Simulation summary

With r2SCAN+U, we obtain for CuFeLa2O6 (R-3) a DOS effective mass of electrons m_de of 2.95 m_0, a smallest splitting between the lowest and next conduction bands near the conduction band minimum of 1.12 eV, an electron effective mass in the lightest direction of 1.19 m_0, a heaviest principal electron mass of 1.56 m_0, an energy separation to the next conduction band at the CBM of 1.44 eV and a hole density-of-states effective mass of 1.48 m_0.